Computed values

HSE06 (partly with r2SCAN force constants) + T-matrix run on Al1 N1, Zn interstitial defect (Zn_i), charge +2 (remark: not checked against measurements; the defect's scattering is probably a little low; a weak resonance can come from the cell's size) finished: resonance frequency for phonon scattering = 3.0 THz
HSE06 run on rutile MgF2 in P42/mnm, interstitial C (remark: a lower state may be missing; a further charge may be stable; this method missed its lab check) finished: highest stable charge state = 4 e
a collision-limit estimate on ωB97M(2)//PBE0-D3(BJ) run on gas-phase reaction SnCl3(OiPr) → SnCl2(OiPr) + Cl (remark: not checked against measurements) finished: upper limit of log10 k∞ (k∞ in s⁻¹) at 200 °C = -22.0, upper limit of log10 k∞ (k∞ in s⁻¹) at 300 °C = -15.2, upper limit of log10 k∞ (k∞ in s⁻¹) at 400 °C = -10.3
transition-state theory on r2SCAN+rVV10 run on amorphous SiO2 with 4.1 OH per nm², dichlorobis(cyclopentadienyl)hafnium adsorbed on a full inhibitor layer of (dimethylamino)trimethylsilane (bound by SiMe3(NMe2) + H* → SiC3H9* + C2H7N; 2.8 per nm²), 1.45 nm² cell (remark: not checked against measurements; one patch of a glass that a learned potential made; the slab has a lower form; with estimated vibrations) finished: Arrhenius E_a for molecular desorption at 250 °C = 0.52 eV, log10 of the prefactor of molecular desorption in s⁻¹ at 250 °C = 17.6, log10(k_des/s⁻¹) for molecular desorption at 150 °C = 11.5, log10(k_des/s⁻¹) for molecular desorption at 250 °C = 12.7